With RS-DDH, we obtain for Cu2GeS4Sr (No. 121) (using the CaCu2GeS4 cell parameters) a computed smallest direct gap of 2.634 eV and a median energy of the optical transitions of 6.541 eV.
Calculations on Zr3AlN (Cmcm) (+2% uniaxial strain along [010]) with r2SCAN-L yield a density of states within about 0.2 eV of the Fermi level of 0.589 states/eV per atom.
Calculations on Pt4SSe9Ti (No. 156) (using the Hf4TiSSe9 cell parameters) with LDA (remark: doubtful: the gap is so narrow that the bands may be crossed or inverted) yield a computed band gap of 0.10 eV.
With GGA-PBEsol, we obtain for Cd3GeS3Te (Amm2) (-3% biaxial strain in the (001) plane) a hole mass (harmonic mean over directions) of 0.509 m_e, an energy relative to the unstrained cell of 7.557 meV/atom and a mean in-plane stress, positive in tension of -1.589 GPa.
Calculations on Ir3Rh3Pt2Al8 intermetallic (No. 42) (Fmm2 ordered phase, 43% dissimilar pairs) with HSE (remark: doubtful: it includes the strain energy of another functional's geometry) yield a formation energy of -1.20 eV/atom.
With Tersoff (force field), we obtain for Si (C2/m) a lowest optical phonon at the zone centre (negative if imaginary) of 119.3 cm⁻¹.
Calculations on Hf2FeSi (hafnium iron silicide) (No. 59) with r²SCAN yield a formation energy of -0.49 eV/atom.
Calculations on PtAgCu2 intermetallic (No. 10) with LDA yield a density of states within about 0.2 eV of the Fermi level of 0.329 states/eV per atom and a mean Fermi velocity of 7.554 10⁵ m/s.
With GGA-PBEsol, we obtain for LuMn2Si2 (I4/mmm) a net magnetic moment of 0.67 μB/atom.
Calculations on MgSSeZn (No. 6) (+1.6% (001) biaxial strain, out-of-plane dimension fixed) with GGA-PBEsol yield a static dielectric constant of 8.7.
With rVV10, we obtain for C28H14S2 (P-1) (remark: doubtful: the cell isn't fully relaxed) a hole mass (harmonic mean over directions) of 2.179 m_e.
With r²SCAN, we obtain for V8Ru3Pd intermetallic (No. 123) (remark: doubtful) a formation energy of -0.29 eV/atom.
Calculations on GaBSi4As2 (I-4) with PET-MAD-S 1.6 (machine-learned potential) (remark: without LO-TO splitting) yield a highest zone-center phonon frequency of 685 cm-1.
Calculations on SrTa2O6 (strontium metatantalate) (No. 162) (+2.4% (10-10) biaxial strain, out-of-plane dimension fixed) with GGA-PBEsol yield an energy relative to the unstrained cell of 10.09 meV/atom and a mean in-plane stress, positive in tension of 4.822 GPa.
Calculations on MgY2Ag intermetallic (No. 38) with OFR2 yield a formation energy of -0.12 eV/atom.
With HSE06+D3, we obtain for C9H6AuClN3PS3 (No. 2) (6 GPa) a computed smallest direct gap of 3.641 eV and a hole mass (harmonic mean over directions) of 1.325 m_e.